bare RuAl(110), surface Ru atom (bonded to 6 Al and 4 Ru, and to N of the adsorbate; 0.2 Å above the adsorbate-free surface's top heavy atom) beside intact adsorbed NMe3, coverage 1.00 per nm²; r²SCAN ΔSCF on r²SCAN+rVV10 geometries (remark: its lab check passed, but had no case like this; its calibration, in a metal, may not carry over); Ru 3d5/2 BE (vs. E_F, one-point calibration to experiment) 278.86 eV
clean Ru(10-10), surface Ru atom (bonded to 10 Ru; 0.7 Å below the surface's top heavy atom; one of 8 alike); r²SCAN ΔSCF on r²SCAN+rVV10 geometries; Ru 3d5/2 BE (vs. E_F, one-point calibration to experiment) 279.85 eV; ΔE_B(Ru 3d5/2) relative to the substrate line -0.14 eV; Ru 3d5/2 CLS in the initial-state approximation, relative to the substrate peak -0.03 eV; final-state term of ΔE_B(Ru 3d5/2) relative to the substrate peak -0.11 eV